* tetragonal CsRbCa2Bi2 (space group No. 99): DFT (PBEsol) calculated widest gap near the Fermi level 1.006 eV, calculated gap between filled and empty levels 1.006 eV
* In2TeSe (space group R-3m): DFT-LDA (remark: doubtful: it includes the strain energy of another functional's geometry) energy of formation -0.39 eV/atom
* orthorhombic HfCoSi (space group No. 62), (010) slab, thickness t = 5.7 Å: DFT (PBEsol) surface energy 2.67 J/m2
* CuIrS2, (11-20)-oriented slab, film thickness ~14 Å, plane indexed on the ordered lattice, Rh replacing the outermost Ir atoms: HSE06 hybrid DFT calculated band gap 1.04 eV
* cubic RhInBi (space group No. 216), Fe on the Rh site, 1/8 substitution: r2SCAN meta-GGA lattice constant a 6.498 Å, mean distance from the doped site to its 8 nearest neighbours 2.831 Å, change in volume per atom 0.293 %
* T′-La2CuO4 (space group I4/mmm): vdW-DF2 density of states within about 0.4 eV of the Fermi level 0.273 states/eV per atom
* LaCuHf2N4 (space group Cmcm): HSE06 hybrid DFT calculated widest gap near the Fermi level 1.098 eV, calculated gap between filled and empty levels 1.098 eV
* monoclinic KSnFBr2 (space group No. 11), 2D slab, 2-layer slab: DFT-LDA mean electron mass 0.47 m_e
* tetragonal Hf4GaSi (space group No. 97): OFR2 energy of formation -0.60 eV/atom
* chalcopyrite cadmium tin diphosphide, Te on the Cd site, 1/8 substitution: DFT (PBEsol) substitution energy 2.24 eV
* Sr2PdZn (space group R3m), (11-20) surface, 6.6 Å film: r2SCAN+SOC work function 2.92 eV
* orthorhombic Cs2SnBrI3 (space group No. 71), (100) slab, thickness t = 8.6 Å: AM05 calculated smallest direct gap 1.364 eV
* monoclinic Sr4PdAu3Zn4 (space group No. 6): r2SCAN+D3(BJ) volume 22.7 Å³/atom
* monoclinic BiSbSeTe2 (space group No. 10): PET-OMAD-S+D3(BJ) (machine-learned potential) bulk modulus 46 GPa
* tetragonal HfTi2Ga2 (space group No. 127), (100) slab, thickness t = 14.4 Å: DFT (PBEsol) work function 4.01 eV
* trigonal Hf3Co2Zn3 (space group No. 157), neutral interstitial N, calculated in a cell of 24 atoms: DFT (PBEsol) density of states within about 0.4 eV of the Fermi level 0.637 states/eV per atom